Simulation summary

## HfY2O5 (Pnma, no. 62)
r²SCAN results
computed least direct gap with spin-orbit coupling: 4.61 eV

## C10H8CdN2O4S (P-42_1m, no. 113)
r2SCAN+rVV10 results
electron density of states mass: 8.7 m_e
effective density of conduction states at 300 K: 6.4e+20 per cm³
distance to the next conduction band: 0.00 eV
hole mass: 2.0 m_e
hole density of states mass: 4.3 m_e
effective density of valence states at 300 K: 2.2e+20 per cm³

## Sn7Co2Ca6 (C2/m, no. 12)
r²SCAN results
mean Bader basin volume (Ca): 15.5 Å³
mean Bader basin volume (Co): 18.0 Å³
mean Bader basin volume (Sn): 38.6 Å³

## RhCo3S6 (R-3, no. 148)
HSE results
computed band gap: 0.40 eV

## C9H19BN4O5 (Cc, no. 9)
r2SCAN+rVV10 results
mean Bader basin volume (C): 7.4 Å³
mean Bader basin volume (H): 5.4 Å³
mean Bader basin volume (B): 1.2 Å³
mean Bader basin volume (O): 15.1 Å³
mean Bader basin volume (N): 9.1 Å³

## Zn8Au3Pt (Fmmm, no. 69)
r²SCAN results
nearest neighbours (Pt–Zn): 2.56 Å
nearest neighbours (Au–Zn): 2.62 Å

## SrYPd2 (P4/mmm)
r²SCAN results
permittivity at 633 nm (ε1): -6.3
permittivity at 633 nm (ε2): 13

## LaInGe (Cmcm)
r²SCAN results
nearest neighbours (In–Ge): 2.71 Å
nearest neighbours (La–Ge): 3.05 Å

## SnTiNa2Cl8 (P2/m, no. 10)
HSE results
computed band gap: 0.91 eV

## Ir2Mg3Sr (P6/mmm, no. 191)
r²SCAN results
colour CIELAB (L*): 78
colour CIELAB (a*): -1
colour CIELAB (b*): 2
colour CIELAB (C*): 2

## Sr2LiGe3 (Fmmm, no. 69)
r²SCAN results
volume: 25.0 Å³/atom

## bismuth pentafluoride (I4/m, no. 87)
r2SCAN+rVV10 results
field gradient Vzz (Bi): 67.6 ×10²¹ V/m²
field gradient's asymmetry (Bi): 0.00
quadrupole coupling size (Bi): 690 MHz
highest NQR line (Bi): 115 MHz

## In2CaTe4 (I4/m, no. 87)
r2SCAN + SOC results
r2SCAN gap with the coupling: 1.11 eV

## Ga4Fe (Im-3m, no. 229)
r²SCAN results
log moment slope with log volume: 1.22
hydrostatic bulk modulus: 86.8 GPa

## La2Pt3Si (Pmm2)
r²SCAN results
unscreened plasma energy of free electrons: 3.56 eV
least unscreened plasma energy over polarisations: 3.20 eV
lowest plasmon: 11.56 eV
plasmonic quality −ε1/ε2 at 633 nm: 0.19
sunlight absorbed by an opaque piece: 44 %
daylight through a 10 nm film: 34 %

## NpCuCl6 (C2/m, no. 12), 237Np Mössbauer spectrum
r2SCAN+rVV10 results
isomer shift against NpAl2 (Np): -5 mm/s